Q: What does rev-vdW-DF2 give for C adsorbed on Si-terminated ZrSi2(021) (c < a < b axes, C loading 1.6 atoms/nm², energetically preferred site)?
A: The frequency ν of the softest of the three localized C modes with the host held fixed is 356 cm-1, the frequency ν of the second stiffest of the three localized C modes with the host held fixed is 372 cm-1 and the highest of the three vibrational frequencies of C (host atoms fixed) is 846 cm-1.

Task: estimate the r2SCAN result for one carbon atom introduced into the amorphous W36Si14N50 structure (in one cell, at the most stable site, with nearby atoms Si 1.83, W 2.09, W 2.15, W 2.31 Å away) (remark: a most stable site has a host atom moved to another place, and a lower one may have been missed; a learned potential made the glass).
Answer: frequency of the lowest of three localized C vibrations with the host held fixed 360 cm-1, median of the three carbon vibration frequencies in the frozen-host approximation 507 cm-1 and highest of the three C vibrational frequencies with host atoms fixed 778 cm-1